formula	system	theory	remark	result
amorphous Al2O3 with 7.2 OH per nm²	reaction C4H10O3P* + H* → C4H10 + HO3P* at a full inhibitor layer of butylphosphonic acid (bound by BuPO3H2 + OH* → PC4H10O3* + H2O; 5.4 per nm²), 1.11 nm² cell	r²SCAN+rVV10	this method missed its lab check on layers' densities and losses; a higher saddle may lie on the way; one patch of a glass that a learned potential made; other bonds change too; the slab has a lower form	activation energy 3.31 eV
Cl-covered Si(001)-2×1	reaction Ge2H6(g) + Cl* → GeH3* + GeH3Cl(g) (exchange with a surface group; the two bonds swap partners) at a surface Si atom, 2.36 nm² cell	rev-vdW-DF2//r²SCAN+rVV10	not checked against measurements	activation barrier relative to the adsorbed state 2.22 eV; apparent activation energy (TS relative to the separated reactants) 2.01 eV
F-terminated Si0.5Ge0.5(100)-(2×1) with one F per dimer atom	etch step (*Ge)2(*GeF)SiF + HF(g) → (*Ge)(*GeF)SiF2 + *GeH (HF breaking the Si-Ge back bond), at the Si that starts bonded to F at 1.59, Ge at 2.38, Ge at 2.38 and Ge at 2.46 Å, whose 2.38 Å bond breaks, 1.22 nm² cell	HSE06-D3(BJ)//r²SCAN+rVV10	r2SCAN+rVV10 missed its lab check on barriers; one random arrangement of the alloy	activation barrier relative to the adsorbed reactants 1.66 eV; E(TS) − E(separated reactants) 1.18 eV; reverse activation barrier 1.73 eV
amorphous TiO2 with 4.1 OH per nm²	reaction O-H* + RuCpEt(CO)2 → O-Ru(C5H5)(CO)2* + C2H6 (RuCpEt(CO)2 = dicarbonyl(cyclopentadienyl)(ethyl)ruthenium), 1.46 nm² cell	rev-vdW-DF2//r²SCAN+rVV10	r2SCAN+rVV10 missed its lab check on barriers; one patch of a glass that a learned potential made	activation energy from the adsorbed state 1.03 eV; apparent barrier (transition state vs. separated reactants) 0.21 eV
Ru(0001)-(2×2)-O surface (0.25 ML, hcp sites)	reaction Ti(NMe2)4 → Ti(NMe2)3* + NMe2* (dissociative adsorption), 1.01 nm² cell	RPBE//r²SCAN+rVV10	r2SCAN+rVV10 missed its lab check on barriers; a higher saddle may lie on the way; crowded by its periodic images; other bonds change too; the saddle covers only a later part of the step	ΔE‡ (from the start of the path) 0.06 eV; apparent activation energy (TS relative to the separated reactants) 1.44 eV; barrier for the reverse reaction 0.18 eV; max(Ej − Ei) over all states i and later states j of the reaction path 1.44 eV
methylated amorphous SiO2 with 2.8 × 10¹⁴ Si-CH3/cm² and 1.4 × 10¹⁴ OH/cm² (SiOCH model)	reaction OctPO3H2 → C8H18O3P* + H* (by O-H scission, opening one of the surface's Si-O bonds; OctPO3H2 = octylphosphonic acid), 2.90 nm² cell	rev-vdW-DF2//r²SCAN+rVV10	r2SCAN+rVV10 missed its lab check on barriers; one patch of a glass that a learned potential made; the slab may have a lower form	activation energy from the adsorbed state 1.40 eV; apparent barrier (transition state vs. separated reactants) 0.02 eV
(0001) LaF3 surface	ligand transfer F* + AlCl(CH3)2 → Cl* + AlF(CH3)2, which hands Cl to a top La atom (originally bonded to 9 F), 1.33 nm² cell	HSE06-D3(BJ)//r²SCAN+rVV10	r2SCAN+rVV10 missed its lab check on barriers; a higher saddle may lie on the way; a lower path may exist; the saddle may be that of another motion	activation barrier relative to the adsorbed state 0.57 eV; energy of the transition state relative to the isolated reactants -1.43 eV; reverse barrier from the adsorbed products 1.16 eV; effective activation energy Ea,eff (largest uphill climb from any state to a later one, desorption included) 2.15 eV
Al(111) with its terrace covered by 0.9 H per nm²	etch step *AlH + *H → AlH2(g) (the Al is an adatom, and takes H from the terrace), 1.10 nm² cell	rev-vdW-DF2//r²SCAN+rVV10	not checked against measurements; the saddle may be that of another motion	ΔE‡ relative to the initial state 0.10 eV; reverse barrier from the adsorbed products 0.53 eV
Cl-covered Ge(111)	reaction PH3(g) + Cl* → PH2* + HCl(g) (exchange with a surface group; the two bonds swap partners) at a surface Ge atom, 1.25 nm² cell	rev-vdW-DF2//r²SCAN+rVV10	not checked against measurements; a higher saddle may lie on the way; the saddle covers only a later part of the step	activation barrier relative to the adsorbed state 1.30 eV; apparent activation energy (TS relative to the separated reactants) 1.19 eV; reverse barrier from the adsorbed products 1.25 eV; maximum uphill energy along the full pathway through desorption, from any state to any later one 1.30 eV
Nb(110) with its terrace covered by 0.8 Cl per nm²	etch step *NbCl2 + *Cl → NbCl3(g) (the Nb is an adatom, and takes Cl from the terrace), 1.23 nm² cell	rev-vdW-DF2//r²SCAN+rVV10	not checked against measurements; a higher saddle may lie on the way; the saddle may be that of another motion	activation barrier 0.55 eV; reverse barrier from the adsorbed products 0.03 eV
otherwise clean InP(001)-2×4 with mixed dimers	reaction H* + H* → H2(g) (recombinative desorption) at the two atoms of one dimer (In-H and P-H), 2.77 nm² cell	ωB97M-V//r²SCAN+rVV10	r2SCAN+rVV10 missed its lab check on barriers	activation barrier 1.67 eV; reverse barrier from the adsorbed products 1.29 eV
clean (110) facet of W	reaction C5H7O2* + H2 → Hacac + H* at a full inhibitor layer of acetylacetone (enol) (bound by Hacac → C5H7O2* + ½ H2; 2.7 per nm²), 1.48 nm² cell	optB88-vdW//r²SCAN+rVV10	r2SCAN+rVV10 missed its lab check on layers' densities and losses	activation energy from the adsorbed state 0.70 eV; apparent barrier (transition state vs. separated reactants) 0.63 eV; largest step barrier relative to a minimum on the path 1.62 eV; reaction energy with the products still adsorbed, referenced to the separated reactants -0.09 eV; reaction energy including product desorption, relative to the separated reactants 2.12 eV; E_des of the gaseous product 2.21 eV
bare (-111) surface of monoclinic HfO2	etch step CCl4(g) → CCl3 (near the surface, with no covalent bond to it) + Cl (on 1 Hf), where the CCl3 is held as a cation (CCl4 breaking its C-Cl bond), 1.31 nm² cell	r²SCAN+rVV10	not checked against measurements; the saddle may be that of another motion	activation barrier relative to the adsorbed state 1.00 eV; energy of the transition state relative to the isolated reactants 0.14 eV; reverse activation barrier, Ea,rev 0.11 eV; largest cumulative energy rise between any state and a later one on the reaction pathway 1.00 eV
bare 4H-SiC(11-20)	etch step CH3F(g) → CH3 (on 1 Si) + F (on 1 Si) (CH3F breaking its C-F bond), 1.07 nm² cell	HSE06-D3(BJ)//r²SCAN+rVV10	not checked against measurements; a lower path may exist; a spin crossing wasn't calculated	activation barrier relative to the adsorbed state 0.94 eV; energy of the transition state relative to the isolated reactants 0.20 eV
H-covered In0.5Ga0.5P(001)-2×2	reaction GaCH3(g) + H* → GaH(CH3)* (insertion in a surface bond) at a surface P atom, one H on each dimer, 1.28 nm² cell	r²SCAN+rVV10	not checked against measurements; one random arrangement of the alloy	activation barrier relative to the adsorbed state 0.52 eV; apparent activation energy (TS relative to the separated reactants) -0.37 eV; barrier for the reverse reaction 1.30 eV
monolayer MoS2, with one top S in 16 missing	etch step HBr(g) → Br (on 1 Mo) + H (on 2 Mo) (HBr splitting its H-Br bond, starting over Mo and S), 1.40 nm² cell	RPBE//r²SCAN+rVV10	not checked against measurements	activation barrier relative to the adsorbed state 0.81 eV; energy of the transition state relative to the isolated reactants 0.94 eV; reverse activation barrier, Ea,rev 0.29 eV; largest cumulative energy rise between any state and a later one on the reaction pathway 0.94 eV
amorphous Ta2O5 with 4.7 OH per nm²	reaction O-H* + AlMe2(OiPr) → O-AlMe(OiPr)* + CH4 (first ligand exchange), 1.27 nm² cell	RPBE//r²SCAN+rVV10	r2SCAN+rVV10 missed its lab check on barriers; one patch of a glass that a learned potential made; the saddle covers only part of the step	activation barrier relative to the adsorbed state 0.45 eV; apparent activation energy (TS relative to the separated reactants) -0.55 eV; reverse barrier from the adsorbed products 1.66 eV
amorphous HfSiO4 network	reaction Hf-O + H2 → Hf-H + H-O of one molecule with one Hf-O bond, at the bond with the lowest transition state found	r²SCAN on r²SCAN+rVV10 geometries	barely checked against measurements; a learned potential made the glass; probably about 0.2 eV too low, to judge by coupled cluster on molecules; the search is unsure in glasses with a metal; the attacked bond doesn't fully break	barrier height from the molecule's lowest-energy configuration adjacent to the bond 1.01 eV
O-covered TiN(111) (1 ML O in the sites the next N layer would occupy), 1/3 of the O carrying H	reaction O-H* + MoOF4 → O-MoOF3* + HF, 0.93 nm² cell	optB88-vdW//r²SCAN+rVV10	r2SCAN+rVV10 missed its lab check on barriers; crowded by its periodic images; the adsorbed molecule is an ion	activation energy from the adsorbed state 0.42 eV
a-Si3N4 with 4.3 NH2/nm² and 4.3 NH/nm²	reaction [C2H3O2]* + MoO2(acac)2 → acac* + [C2H3O2]MoO2(acac) (MoO2(acac)2 = bis(acetylacetonato)dioxomolybdenum) at a full inhibitor layer of acetic acid (bound by AcOH + NH2* → C2H3O2* + NH3; 4.3 per nm²), less one molecule per cell,, 1.16 nm² cell	optB88-vdW//r²SCAN+rVV10	not checked against measurements; a higher saddle may lie on the way; a structure isn't fully relaxed; crowded by its periodic images; from a constrained structure, not a true saddle; its edge-sharing tetrahedra may be unusually reactive; one patch of a glass that a learned potential made; the slab has a lower form	activation energy from the adsorbed state 3.43 eV
hydrogenated silicon nitride glass (SiN:H, H atomic fraction 20%) represented by Si44N62H26	reaction Si-N + H2O → Si-OH + H-N of one molecule with one Si-N bond, at one 1.74 Å bond picked for a low transition state, with the attacked Si bonded to 4 N, and the leaving N to 1 H and 2 Si at angles of 115° and 124° to the bond	r²SCAN on r²SCAN+rVV10 geometries	barely checked against measurements; the glass is a bond-switching model; probably about 0.2 eV too low, to judge by coupled cluster on molecules; next to no barrier is left with zero-point energy; the attacked bond doesn't fully break	barrier height from the molecule's lowest-energy configuration adjacent to the bond 0.07 eV
amorphous SrTiO3 network	reaction Ti-O + H2O → Ti-OH + H-O of one molecule with one Ti-O bond, at one 1.83 Å bond picked as typical, with the attacked Ti bonded to 5 O, and the leaving O to 2 Ti and 2 Sr at angles of 90°, 94° and 129° to the bond	PBE0-D3(BJ) on r²SCAN+rVV10 geometries	barely checked against measurements; a learned potential made the glass; other bonds change too; probably about 0.2 eV too low, to judge by coupled cluster on molecules; the search is unsure in glasses with a metal; includes the molecule's move from another atom, where it may react more easily; the attacked bond doesn't fully break	barrier height from the molecule's lowest-energy configuration adjacent to the bond 1.06 eV
InF3(01-12)	ligand transfer F* + HCl → Cl* + HF, which hands Cl to a top In atom (originally bonded to 6 F), 1.17 nm² cell	rev-vdW-DF2//r²SCAN+rVV10	r2SCAN+rVV10 missed its lab check on barriers	activation barrier relative to the adsorbed state 0.05 eV; energy of the transition state relative to the isolated reactants -0.25 eV; reverse barrier from the adsorbed products 0.71 eV; effective activation energy Ea,eff (largest uphill climb from any state to a later one, desorption included) 0.62 eV
(110)-oriented Mo with a (2×1) superstructure of O in threefold hollows (one O per two surface Mo atoms)	reaction Ru(dmbd)(CO)3 → Ru(dmbd)(CO)2* + CO* (Ru(dmbd)(CO)3 = tricarbonyl(2,3-dimethylbutadiene)ruthenium), 1.12 nm² cell	RPBE//r²SCAN+rVV10	r2SCAN+rVV10 missed its lab check on barriers; includes a rearrangement of the surface	activation energy from the adsorbed state 0.21 eV